First-principles data

compound & system & theory & remark & Ns↑ − Ns↓ in the atom's PAW sphere [electrons] & p-electron spin moment of the atom within its PAW sphere [electrons] \\
\hline
a-InGaZnO₄ (low density, 5.24 g/cc) & O atom (neighbours In at 2.01 Å (which has 4 O), In at 2.11 Å (4 O), In at 2.14 Å (6 O); 2.23 Å from the defect) at an O vacancy (charge +1; the missing O was bonded to 2 In and 1 Zn; nearest metals Zn at 1.9 Å, In at 2.3 Å, In at 2.5 Å, Ga at 3.1 Å and Ga at 3.8 Å) & r2SCAN & a learned potential made the glass; this form is never the stable one in HSE06 & 0.007 & 0.028 \\